DFT results

* amorphous In-Ga-Zn oxide (In:Ga:Zn = 1:1:4), In atom (bonded to 6 O; 3.52 Å from the defect) at an O vacancy holding one H (charge +1; as H on metal; the missing O was bonded to 1 In, 1 Ga and 1 Zn; nearest metals In at 1.8 Å, Zn at 2.5 Å, Ga at 2.6 Å, In at 3.2 Å and Zn at 3.4 Å): DFT (r2SCAN) (remark: not checked against measurements; a learned potential made the glass; without the cell's charged background, about 0.2 eV higher per unit of positive charge; with the core hole its sign may differ) initial-state In 1s core-level shift (CLS) from the mean In binding energy in the defect-free film 0.05 eV, ΔEB(In 1s, initial state) with respect to the same site in the defect-free cell 0.17 eV
* ZB Al0.75Sc0.25N containing zirconium dopants on 12.5% of cation sites and compensating cation vacancies at a site fraction of 4.17%, cell and ions relaxed to zero stress, single Al28Sc12Zr6N48 SQS cell: r2SCAN+rVV10 mean net Bader charge of Al 2.48 e, mean net Bader charge of Sc 1.88 e, mean net Bader charge of Zr 2.26 e, mean net Bader charge of N -2.20 e
* the reaction N2H4* + Br* → NH2NH* + HBr* on Mo(110) precovered with 5.3 Br per nm², 1.12 nm² cell: r2SCAN+rVV10//rev-vdW-DF2 (remark: the same calculation in rev-vdW-DF2 missed its lab check on clean surfaces' barriers; the layer rearranges into a higher form than its reference, and a lower one may exist) reverse activation barrier from the separately adsorbed products 0.72 eV
* reaction Ni(iPr-dad)* → Ni(CH3CH(CH2)NCHCHNCH(CH3)CH3)* + H* on Ni-terminated δ-Ni2Si(100) (axes b < a < c), iPr-dad: 1,4-diisopropyl-1,4-diazabutadiene: optB88-vdW//rev-vdW-DF2 (remark: the same calculation in rev-vdW-DF2 missed its lab check) intrinsic activation energy of the surface step, from the adsorbed reactant 1.23 eV
* CaZn2 [P63/mmc], r2SCAN structure: LAK Sharvin conductance per unit area through the (0001) plane 0.463 ×10¹⁵ S/m², Sharvin conductance per unit area through the (10-10) plane 0.455 ×10¹⁵ S/m², Sharvin conductance per unit area through the (11-20) plane 0.481 ×10¹⁵ S/m², Sharvin conductance per unit area through the (10-11) plane 0.495 ×10¹⁵ S/m²
* SiH4 adsorbed on graphite(0001), coverage 0.77 per nm², intact: RPBE-D3//r2SCAN+rVV10 (remark: not checked against measurements) E_slab+ads − E_slab − E_ads,free -0.22 eV
* decomposition of surface-bound CH3C(CH)CHC(CH2)CH2 to surface-bound CH3C(C)CHC(CH2)CH2 and hydrogen adatom on Ru(10-15): RPBE//rev-vdW-DF2 (remark: not checked against measurements) ΔE of reaction with adsorbates at infinite separation -0.44 eV
* AlH3Cl adsorbed on Al/Co-terminated CoAl(110): rev-vdW-DF2 net QTAIM charge on the adsorbate -0.21 e, ΔΦ upon adsorption (1 adsorbate per 0.91 nm²) 0.29 eV, highest harmonic wavenumber of the adsorbate 1886 cm⁻¹
* (100) HfF4 surface, top Hf atom (originally bonded to 6 F) carrying 2 OCH3 (the surface has 2 F fewer), surface unit cell of 1.52 nm²: r2SCAN+rVV10 (remark: a state may be metastable) Bader atomic charge of Hf 2.81 e, total ligand charge from Bader analysis -1.17 e, outward shift of the Hf atom 0.02 Å, shortest bond length between the Hf atom and the surface 2.05 Å, no. of Hf-surface bonds left 4
* fully strained Si0.75Ge0.25(001)-(2×1) on the Si lattice, H-covered, in-plane strain −1.0%, reaction H* + H* → H2(g) (recombinative desorption) at the two atoms of one dimer (Si-H and Si-H), surface cell area 2.36 nm²: transition-state theory on RPBE//r2SCAN+rVV10 (remark: r2SCAN+rVV10 missed its lab check on barriers; one random arrangement of the alloy) log10[k(400 °C)/s⁻¹] -4.9, log10[k(600 °C)/s⁻¹] -0.7, log10[k(800 °C)/s⁻¹] 1.9, log10[k(1000 °C)/s⁻¹] 3.8
* amorphous phase of In-Ga-Zn-O with 1:3:6 cation stoichiometry, O atom (bonded to 2 Ga and 2 Zn; 3.15 Å from the defect) at an O vacancy holding one H (charge -1; as H on metal; the missing O was bonded to 1 Ga and 2 Zn; nearest metals Ga at 1.5 Å, Zn at 1.7 Å, Zn at 1.8 Å, Zn at 2.7 Å and Ga at 3.3 Å): DFT (r2SCAN) (remark: such values missed their lab check; a learned potential made the glass; metals trap two of the electrons, and in HSE06 such forms are almost never as stable as charge +1) oxygen-17 quadrupolar coupling C_Q 2.90 MHz, electric-field-gradient (EFG) asymmetry η 0.53
* oxygen vacancy in amorphous In–Ga–Zn–O (In:Ga:Zn = 2:1:1): DFT (r2SCAN) (remark: a learned potential made the glass; not checked against measurements) inter-sample standard deviation of the long-range activation barrier for migration from the deepest site, charge state +2 0.20 eV
* a-InGaZnO4 (cooling rate 270 K/ps), O atom (bonded to 2 In and 2 Zn; 2.77 Å from the defect) at an O vacancy holding one H (charge -1; as H on metal; the missing O was bonded to 2 In, 1 Ga and 1 Zn; nearest metals Zn at 1.8 Å, In at 1.8 Å, Ga at 1.9 Å, In at 2.7 Å and Ga at 3.3 Å): HSE06 on r2SCAN geometries (remark: such values missed their lab check; a learned potential made the glass; it may ionize in a larger cell; metals trap two of the electrons, and in HSE06 such forms are almost never as stable as charge +1; includes a lasting rearrangement of the glass) oxygen-17 quadrupolar coupling C_Q -4.03 MHz
* magnesium oxide (MgO) [Fm-3m], nitrogen dopant on an oxygen site, defect conc. 1E20/cm3, q = +1, 2 unpaired e⁻, excl. free-carrier scattering: PBEsol (partly with r2SCAN force constants) + T-matrix and Boltzmann transport (remark: the same calculation in r2SCAN missed its lab check on dopants that give free carriers; leaves out scattering by the defect's spin or reorientation; sensitive to a small gap between the defect's levels) avg. phonon-defect scattering rate (ΔM only, f = 2 THz) 0.00060 ns⁻¹, avg. phonon-defect scattering rate (ΔM only, f = 3 THz) 0.0029 ns⁻¹, avg. phonon-defect scattering rate (ΔM only, f = 4 THz) 0.0087 ns⁻¹, avg. phonon-defect scattering rate (ΔM only, f = 6 THz) 0.037 ns⁻¹, avg. phonon-defect scattering rate (ΔM only, f = 8 THz) 0.057 ns⁻¹, avg. phonon-defect scattering rate (ΔM only, f = 12 THz) 3.9 ns⁻¹
* bare TiN(100) surface, reaction [C4H9S]* + MoOCl4 → Cl* + [C4H9S]MoOCl3 at a full inhibitor layer of butanethiol (bound by BuSH → C4H9S* + ½ H2; 5.6 per nm²), 1.78 nm² surface unit cell, gas-phase pressure of 10 Pa: transition-state theory on r2SCAN+rVV10 (remark: not checked against measurements; from a constrained structure, not a true saddle; its electronic state is in doubt; the adsorbed precursor is ionized, so this holds only at about one per cell; the products lie above the transition state; the reference layer relaxed to a lower form; the top may be a constrained point on the way into the layer; with estimated vibrations) Arrhenius Ea of the reaction from the adsorbed state at 400 °C 1.80 eV, log10 of the forward prefactor in s⁻¹ at 400 °C, with the adsorbed state as the initial state 10.9, log k (base 10, k in s⁻¹) for the surface reaction from the adsorbed state at 400 °C -2.6
* otherwise clean GaN(10-10), reaction H* + H* → H2(g) (recombinative desorption) at two bonded surface atoms (Al-H and N-H), 1.32 nm² cell: HSE06-D3(BJ)//r2SCAN+rVV10 (remark: r2SCAN+rVV10 missed its lab check on barriers) forward reaction barrier, Ea,fwd 1.99 eV, energy barrier of the reverse surface reaction, from adsorbed products 0.44 eV
* h-BN [P63/mmc], P on N's site: DD-RSH-CAM nearest-neighbour P–B distance, charge state -2 1.85 Å, distance of the P atom from the lattice site, charge -2 1.22 Å
* isolated Ir(ads) at step B (triangular microfacet) of Rh(111): transition-state theory on PBEsol (remark: the same calculation in r2SCAN+rVV10 missed its lab check on barriers; the adatom is metastable, as it's lower once it enters or rearranges the surface) jump rate per path over the step edge to the lower terrace at 25 °C 500 s⁻¹, jump rate per path over the step edge to the lower terrace at 100 °C 40000 s⁻¹, jump rate per path over the step edge to the lower terrace at 250 °C 6e+06 s⁻¹, jump rate per path over the step edge to the lower terrace at 400 °C 9.7e+07 s⁻¹
* Si–N bond rupture upon HF attack on the silicon nitride model compound Si(NH2)(OH)2-NH2 in aqueous media, with 3 extra explicit water molecules and 1 M etchant, via an associative route: DLPNO-CCSD(T)/CBS//B3LYP-D4 plus ωB97M-V/SMD solvation (remark: this method missed its lab check; the change with temperature is unreliable; ωB97M-V's Si-N barriers are far below those from measured etch rates) log10 of the Eyring rate constant per bond (s⁻¹) at 80 °C and 1 M etchant 8.8
* dihafnium silicide (Hf2Si) [I4/mcm], chlorine dopant on a silicon site: DFT (r2SCAN) (remark: not checked against measurements) relative formation energy of Cl (most stable site = 0) under extreme Hf-rich conditions, at which a native defect forms at no energy cost 0.00 eV, relative formation energy of Cl (most stable site = 0) under extreme Si-rich conditions, at which a native defect forms at no energy cost 1.02 eV, formation energy relative to the most stable Cl site, at the midpoint of the chemical potential range 0.00 eV
* the reaction Al(iPr-amd)(C2H5)* → Al(iPr-amd)* + C2H5* on Al/Ni-terminated NiAl(110), iPr-amd: N,N'-diisopropylacetamidinate: r2SCAN+rVV10//rev-vdW-DF2 (remark: the same calculation in rev-vdW-DF2 missed its lab check) intrinsic activation energy of the surface step, from the adsorbed reactant 0.60 eV
* Ta3N5 [Cmcm], Ge on Ta's site, on the 8f site with 6 N neighbours at a mean 2.09 Å: G₀W₀@r2SCAN + r2SCAN relaxation energies (remark: not converged with the cell's size; not checked against measurements) (3+/2+) thermodynamic transition level above the valence band edge 0.68 eV
* alpha-alumina [R-3c], complex of a missing aluminum atom and a nitrogen dopant on an oxygen site, charge -1, spin 1/2, about C1 symmetry, nucleus: O with 4 Al at 1.87 to 1.97 Å, 2.78 Å from the atom with the most spin: hybrid DFT (HSE06) ¹⁷O HFC principal value Aii (lowest in magnitude) -4.70 MHz, ¹⁷O principal hyperfine coupling constant (middle by magnitude) -4.72 MHz, oxygen-17 hyperfine interaction tensor eigenvalue farthest from zero -14.0 MHz, core correction A1c to the ¹⁷O Fermi-contact hyperfine coupling 2.17 MHz
* Nb in place of one Si atom 0.3 Å below the Ni/Si-terminated NiSi(111) surface, axes b < a < c, Nb relaxes off the site: BEEF-vdW on rescaled rev-vdW-DF2 geometries (remark: the same calculation in rev-vdW-DF2 missed its lab check on pure metals) Nb_Si defect formation energy with chemical potentials from solid Nb and solid Si 0.93 eV, energy of the impurity at this site relative to the same kind of site 4.9 Å deep (negative means more stable here) -0.59 eV